DFT results

In2TiCl5 in Cm by r2SCAN+U+rVV10 → electron effective mass m* 6.90 mₑ
MoO2Cl2 in Pmm2 by r2SCAN+rVV10 → electron effective mass m* 3.50 mₑ
Cs2LaYSe4 in P-3m1 by r2SCAN+rVV10 → electron effective mass m* 0.58 mₑ
Dy3CuGeS7 in P63 by DFT (r2SCAN) → electron effective mass m* 0.78 mₑ
Rb3MgHg2F9 in P-3m1 by DFT (r2SCAN) → electron effective mass m* 0.51 mₑ
C18H20CuN4O6 in P-1 by r2SCAN+rVV10 → electron effective mass m* 24.00 mₑ
Tc2O3F2 in P-1 by DFT (r2SCAN) → electron effective mass m* 1.50 mₑ
C17H18O4S in P21 by r2SCAN+rVV10 → electron effective mass m* 8.80 mₑ
Ba2InGaS5 in Cmc21 by r2SCAN+rVV10 → electron effective mass m* 0.55 mₑ
Sr3Ce2HfP6 in C2/m by r2SCAN+rVV10 → electron effective mass m* 2.10 mₑ
UOAt in P4/nmm by r2SCAN+rVV10 → electron effective mass m* 1.20 mₑ
ordered Cd0.5Zn0.5Te in P3m1 by r2SCAN+rVV10 → electron effective mass m* 0.12 mₑ
Rb2ZnGe in Cmcm by DFT (r2SCAN) → electron effective mass m* 0.49 mₑ
LiInSnF6 in P-31c by DFT (r2SCAN) → electron effective mass m* 0.65 mₑ
AgNb3O8 in Ibam by DFT (r2SCAN) → electron effective mass m* 1.80 mₑ
RbC2N2I3 in Pmmn by r2SCAN+rVV10 → electron effective mass m* 1.60 mₑ
VSbO2Br in P21/m by r2SCAN+U → electron effective mass m* 1.20 mₑ
CsLiS in P4/nmm by r2SCAN+rVV10 → electron effective mass m* 0.72 mₑ
HoBiBr6 in C2 by r2SCAN+rVV10 → electron effective mass m* 2.40 mₑ
Ba7Hf(BO3)6 in R-3 by DFT (r2SCAN) → electron effective mass m* 0.77 mₑ
CuZrI6 in C2 by r2SCAN+rVV10 → electron effective mass m* 8.50 mₑ
KTl2SbBr6 in R3 by r2SCAN+rVV10 → electron effective mass m* 1.70 mₑ
NaIBr3 in P-1 by r2SCAN+rVV10 → electron effective mass m* 2.10 mₑ
CsMn(NO2)3 in R3 by r2SCAN+U → electron effective mass m* 15.00 mₑ